Calculated properties

LaMo6Se8 in R-3, point defect P_{Se} (4-fold site), on 1 of 16 sublattice sites by DFT (r2SCAN) → lattice constant a 9.555 Å, lattice constant c 12.06 Å, mean distance from the doped site to its 4 nearest neighbours 2.528 Å, change in volume per atom -0.891 %
NbW3Mo6 in P21/m, (010) facet, 4.4 Å slab by DFT-PBEsol → density of states within about 0.2 eV of the Fermi level 1.074 states/eV per atom
CaZrIr4Si4 in P4/mmm, point defect Ru_{Ir}, on 1 of 12 sublattice sites by r2SCAN+SOC (remark: doubtful: it includes the strain energy of another functional's geometry) → substitution energy 0.3 eV
Ti3Pt3GeSi2 in Imm2 by hybrid DFT (HSE06) → calculated widest gap near the Fermi level 1.676 eV, calculated gap between filled and empty levels 1.676 eV
Al3Ga3S6Te2Se in Cm by PET-OMat-S (machine-learned potential) → energy of formation -0.7 eV per atom
Ca4Bi2Sb in I-42d by vdW-DF-cx → density of states within about 0.4 eV of the Fermi level 0.613 states/eV per atom
ScCu9In2 in C2/m, point defect Cu_{In}×, supercell of 36 atoms by BEEF-vdW → density of states within about 0.4 eV of the Fermi level 0.474 states/eV per atom
PtTe2 (platinum ditelluride) in P-3m1, point defect Sn_{Te}, on 1 of 18 sublattice sites by hybrid DFT (HSE06) → density of states within about 0.4 eV of the Fermi level 0.241 states/eV per atom
Cu7Zn2, (10-10) surface slab, t ≈ 12 Å, outermost Cu atoms replaced with Ag by DFT (r2SCAN) → work function 4.7 eV
D019 WIr3, point defect Lu_{W}, on 1 of 6 sublattice sites by hybrid DFT (HSE06) → substitution energy -1.4 eV
Au3In3Sn in R-3, point defect Si_{Sn}, on 1 of 4 sublattice sites by DFT (r2SCAN) → lattice constant a 8.121 Å, lattice constant c 17.39 Å, mean distance from the doped site to its 6 nearest neighbours 2.601 Å, change in volume per atom -2.210 %
Ti2CrMnO8 in Cm by DFT (r2SCAN) → density 4.032 g/cm³, mean distance to the nearest neighbour 1.821 Å, lattice constant a 11.95 Å, lattice constant b 3.770 Å, lattice constant c 6.336 Å, β of the conventional cell 107.5 °